Computed values

Q: What does a dielectric-dependent hybrid + SOC give for the KNbO3–SrZrxTi1−xO3 (x = 0.75) heterointerface, coherently strained to (001)-oriented KTa0.5Nb0.5O3 (remark: this method failed a lab check: barrier for electrons)?
A: The conduction-band offset (SrZr0.75Ti0.25O3 minus KNbO3) is 1.71 eV.